First-principles data

Q: What does transition-state theory on r2SCAN+rVV10 give for the reaction SiH3(NiPr2) → SiH2(NiPr2)* + H* (SiH3(NiPr2) = (diisopropylamino)silane) at a full inhibitor layer of butanethiol (bound by BuSH → C4H9S* + ½ H2; 6.1 per nm²), less one molecule per cell, on W (110), bare (surface cell area 1.48 nm², p = 10 Pa) (remark: not checked against measurements; from a constrained structure, not a true saddle; the reference layer relaxed to a lower form; the top may be a constrained point on the way into the layer; with estimated vibrations)?
A: The Arrhenius activation energy of the reaction from the adsorbed state (250 °C) is 1.17 eV, the log10 of the prefactor of the reaction from the adsorbed state in s⁻¹ (250 °C) is 12.1, the log10 of the rate constant of the reaction from the adsorbed state in s⁻¹ (250 °C) is 0.8, the log10 of the reverse rate constant in s⁻¹ (250 °C) is 3.8 and the log10 of the reaction probability per collision (250 °C) is -13.2.

Task: estimate the optB88-vdW//r2SCAN+rVV10 result for the reaction C8H10N* + H2O → PhNMe2 + OH* at a full inhibitor layer of N,N-dimethylaniline (bound by PhNMe2 → C8H10N* + ½ H2; 1.9 per nm²) on Ru (0001), bare (in-plane cell area 1.57 nm²) (remark: r2SCAN+rVV10 missed its lab check on layers' densities and losses; a higher saddle may lie on the way).
Answer: activation barrier (from the adsorbed state) 1.07 eV and transition-state energy (relative to the separated reactants) 0.65 eV

Task: estimate the r2SCAN+rVV10 result for Mo(CO)6 adsorbed on a full inhibitor layer of iodoethane (bound by EtI → C2H5* + I*; 1.7 per nm²), less one molecule per cell, on bare TiN(100) surface (in-plane cell area 1.78 nm²) (remark: not checked against measurements; its electronic state is in doubt).
Answer: molecular adsorption energy (negative if bound) -1.47 eV

Q: What does transition-state theory on ωB97M-V//r2SCAN+rVV10 give for the reaction O-H* + Hf(NMe2)4 → O-Hf(NMe2)3* + HNMe2 (Hf(NMe2)4 = tetrakis(dimethylamido)hafnium) at a full inhibitor layer of aniline (bound by aniline → C6H6N* + H*; 1.4 per nm²) on a-SiO2 in the dried state (surface concentration of free OH: 1.4/nm²) with Si sites that are strained and exposed (surface cell area 1.45 nm², p = 10 Pa) (remark: not checked against measurements; from a constrained structure, not a true saddle; one patch of a glass that a learned potential made; the slab has a lower form; with estimated vibrations)?
A: The log10 of the net rate per site in s⁻¹, ignoring competing reactions (150 °C) is 1.5, the log10 of the net rate per site in s⁻¹, ignoring competing reactions (250 °C) is 3.5 and the log10 of the net rate per site in s⁻¹, ignoring competing reactions (350 °C) is 3.0.

Task: estimate the transition-state theory on r2SCAN+rVV10 result for methoxo(methyl)bis(methylcyclopentadienyl)hafnium adsorbed on a full inhibitor layer of ethanol (bound by EtOH + OH* → C2H5O* + H2O; 5.9 per nm²) on amorphous HfO2 with 6.7 OH per nm² (1.19 nm² cell) (remark: not checked against measurements; one patch of a glass that a learned potential made; with estimated vibrations).
Answer: Arrhenius activation energy of molecular desorption (250 °C) 0.73 eV, log10 of the prefactor of molecular desorption in s⁻¹ (250 °C) 18.8, log10 of the rate constant of molecular desorption in s⁻¹ (150 °C) 10.1, log10 of the rate constant of molecular desorption in s⁻¹ (250 °C) 11.8 and log10 of the rate constant of molecular desorption in s⁻¹ (350 °C) 12.9

Q: What does transition-state theory on rev-vdW-DF2//r2SCAN+rVV10 give for the reaction HfCp(NMe2)3 → C11H22HfN3* + H* (by C-H scission; HfCp(NMe2)3 = (cyclopentadienyl)tris(dimethylamido)hafnium) at a full inhibitor layer of butyltrihydroxysilane (bound by Si(nBu)(OH)3 → SiC4H11O3* + ½ H2; 5.4 per nm²) on Cu (111), bare (surface cell area 1.48 nm², p = 10 Pa) (remark: not checked against measurements; a surface atom is drawn up, over an unknown barrier; from a constrained structure, not a true saddle; the reference layer relaxed to a lower form; with estimated vibrations)?
A: The Arrhenius activation energy of the reaction from the adsorbed state (250 °C) is 3.66 eV, the log10 of the rate constant of the reaction from the adsorbed state in s⁻¹ (250 °C) is -22.6 and the log10 of the reaction probability per collision (250 °C) is -38.1.

Q: What does transition-state theory on HSE06-D3(BJ)//r2SCAN+rVV10 give for the reaction [C2H3O2]* + MoCl5 → Cl* + [C2H3O2]MoCl4* at a full inhibitor layer of acetic acid (bound by AcOH + OH* → C2H3O2* + H2O; 4.1 per nm²), less one molecule per cell, on Mo native oxide, modeled as a-MoO3 with 4.1 OH/nm² (surface cell area 1.46 nm², p = 10 Pa) (remark: not checked against measurements; a structure isn't fully relaxed; an unconfirmed saddle; one patch of a glass that a learned potential made; the product can fall back, so it assumes a further step that takes 1 s; the reference layer relaxed to a lower form; with estimated vibrations)?
A: The log10 of the net rate per site in s⁻¹, ignoring competing reactions (250 °C) is -7.7, the log10 of the net rate per site in s⁻¹, ignoring competing reactions (400 °C) is -9.0 and the log10 of the net rate per site in s⁻¹, ignoring competing reactions (550 °C) is -9.8.

Task: estimate the transition-state theory on rev-vdW-DF2//r2SCAN+rVV10 result for the reaction [C2H4S2]H* + Hf(NMe2)4 → [C2H4S2]Hf(NMe2)3* + HNMe2 (Hf(NMe2)4 = tetrakis(dimethylamido)hafnium) at a full inhibitor layer of 1,2-ethanedithiol (bound by ethanedithiol + NH2* → C2H5S2* + NH3; 3.4 per nm²), less one molecule per cell, on NH2/NH-terminated amorphous Si3N4 (4.3 NH2/nm², 4.3 NH/nm²) (surface cell area 1.16 nm², p = 10 Pa) (remark: not checked against measurements; its edge-sharing tetrahedra may be unusually reactive; one patch of a glass that a learned potential made; the reference layer relaxed to a lower form; the slab has a lower form; with estimated vibrations).
Answer: Arrhenius activation energy of the reaction from the adsorbed state (250 °C) 0.22 eV, log10 of the rate constant of the reaction from the adsorbed state in s⁻¹ (250 °C) 11.0, log10 of the reverse rate constant in s⁻¹ (250 °C) 8.7 and log10 of the reaction probability per collision (250 °C) -2.5